Computed values

We ran r²SCAN on Mg3YSrLiN4 [P3m1, no. 156] and found that its density is 3.93 g/cc, its formation energy ΔEcp relative to the most competing phases is 26 meV per atom and its cohesive energy is 4.21 eV/atom.
When La2O4 [P3_121, no. 152] is calculated with r²SCAN, the density is 6.09 g/cc, the formation energy ΔEcp relative to the most competing phases is 5 meV per atom and the cohesive energy is 6.34 eV/atom.
We ran r2SCAN+rVV10 on GaSr2S3 [C2/m, no. 12] and found that its density is 3.54 g/cc, its formation energy ΔEcp relative to the most competing phases is 72 meV per atom and its cohesive energy is 4.54 eV/atom.
When WTiCS2 [P3m1, no. 156] is calculated with r2SCAN+rVV10, the density is 6.95 g/cc, the formation energy ΔEcp relative to the most competing phases is 64 meV per atom and the cohesive energy is 6.41 eV/atom.
When CuBiSI2 [P3m1, no. 156] is calculated with r2SCAN+rVV10, the density is 6.11 g/cc, the formation energy ΔEcp relative to the most competing phases is 49 meV per atom and the cohesive energy is 2.91 eV/atom.
We ran r²SCAN on Al3TlRbCs3S8 [Cc, no. 9] and found that its density is 3.67 g/cc, its formation energy ΔEcp relative to the most competing phases is 11 meV per atom and its cohesive energy is 3.81 eV/atom.
We ran r²SCAN on Ir8Ru3Hf3CsSb2 [P4/mmm, no. 123] and found that its density is 14.20 g/cc, its formation energy ΔEcp relative to the most competing phases is 128 meV per atom, its cohesive energy is 6.48 eV/atom and its electronic density of states at the Fermi level N(EF) is 0.79 per eV per atom.
We ran r²SCAN on RhNi2Y3Sb3 [I-4m2, no. 119] and found that its density is 7.19 g/cc, its formation energy ΔEcp relative to the most competing phases is 28 meV per atom, its cohesive energy is 4.86 eV/atom and its electronic density of states at the Fermi level N(EF) is 0.49 per eV per atom.
When SiB5CP5 [P3m1, no. 156] is calculated with r2SCAN+rVV10, the density is 3.02 g/cc and the cohesive energy is 5.56 eV/atom.
When In2Tl2Na2RbI7 [I4/mmm, no. 139] is calculated with r²SCAN, the density is 4.68 g/cc, the formation energy ΔEcp relative to the most competing phases is 27 meV per atom and the cohesive energy is 2.49 eV/atom.
We ran r²SCAN on Sn15MoGe16Si31Br [P1, no. 1] and found that its density is 4.28 g/cc, its formation energy ΔEcp relative to the most competing phases is 206 meV per atom and its cohesive energy is 3.94 eV/atom.
We ran r²SCAN on Al2Te3 [Cc, no. 9] and found that its density is 4.43 g/cc, its formation energy ΔEcp relative to the most competing phases is 15 meV per atom and its cohesive energy is 3.35 eV/atom. Experimentally, Al2Te3 (disordered-vacancy wurtzite type, P63mc) has a density of 4.54 g/cm³. Experimentally, Al2Te3 (phase not stated) has a cohesive energy of 3.36 eV per atom (heats of formation).
We ran HSE on BiInNi3 [Pnma, no. 62] and found that its density is 10.65 g/cc and its formation energy ΔEcp relative to the most competing phases is 52 meV per atom.
When HfYKS4 [Pmma, no. 51] is calculated with r²SCAN, the density is 3.80 g/cc and the cohesive energy is 5.27 eV/atom.
When Sn3S4 [P2_1, no. 4] is calculated with r2SCAN+rVV10, the density is 4.14 g/cc, the formation energy ΔEcp relative to the most competing phases is 102 meV per atom and the cohesive energy is 3.66 eV/atom.
When TiNi12Zn3 [Im-3m] is calculated with r²SCAN, the density is 8.87 g/cc, the formation energy ΔEcp relative to the most competing phases is 5 meV per atom, the cohesive energy is 4.27 eV/atom and the electronic density of states at the Fermi level N(EF) is 0.53 per eV per atom.